DFT results

an O vacancy with added H near the interface of amorphous HfO2 on amorphous SiO2, 5.5 Å into the amorphous HfO2 from interface 1
functional: TASK
remark: one site in one model; a metastable level in HSE06; the passivant doesn't stay bonded at the defect; the same calculation in HSE06 missed its lab check
transition level above valence band of amorphous HfO2 (+3/+2): 3.76 eV
transition level above valence band of amorphous HfO2 (+2/+1): 0.80 eV

an O vacancy with added 2 F near the interface of amorphous HfO2 on amorphous Al2O3, 0.1 Å into the amorphous Al2O3 from interface 1
functional: DFT-r2SCAN
remark: one site in one model; a metastable level in HSE06; includes a wider rearrangement of the stack; involves a charge at which the stack's own anions bond to each other; its depth differs with its charge; the same calculation in HSE06 missed its lab check
transition level above valence band of amorphous HfO2 (+2/+1): 0.57 eV